Within transition-state theory on rev-vdW-DF2//r2SCAN+rVV10 (no better than guessing on published processes), the initial uptake of bis(tert-butylimido)bis(dimethylamido)molybdenum after the inhibitor butylphosphonic acid (100 Pa; a layer with a one-molecule gap in each cell wherever it stays) on clean TiN(100) vs. a-SiO2 with 4.1 OH/nm² (precursor pressure of 10 Pa) (remark: this method missed its lab check on sticking probabilities; first steps on ideal surfaces, not a film's selectivity; one patch of a glass that a learned potential made; the slab has a lower form; this approach missed its lab check on selectivity; uptake on SiO2 is rough; uptake on TiN(100) may be too low) is found to have a log10 of the uptake rate ratio, TiN(100) versus SiO2, 150 °C of -54.0, a log10 of the uptake rate ratio, TiN(100) versus SiO2, 250 °C of -43.6 and a log10 of the uptake rate ratio, TiN(100) versus SiO2, 350 °C of -36.4.